Computed values

[rev-vdW-DF2] atomic O adsorbed on Rh(211) precovered with 5.6 Cl per nm², 1.07 nm² cell: closest O(ads)–Rh(surf) contact = 1.94 angstrom